Formula; Theory; Remark; ΔH_rxn(298 K) [eV]
reaction Mo(N(CH3)2)4(g) + 3 CH3CH2OH(g) → Mo(s) + HN(CH3)2(g) + 3 CH3CHO(g) + 3/2 C2H2(g) + 3 HCN(g) + 17/2 H2(g); ωB97M-V with measured sublimation enthalpies; this method missed its lab check; 8.75
the reaction RuCp2(g) + 2 HCHO(g) → Ru(s) + 5 C2H2(g) + 2 CO(g) + 2 H2(g); ωB97M(2) with measured sublimation enthalpies; the same calculation in ωB97M-V missed its lab check; 10.21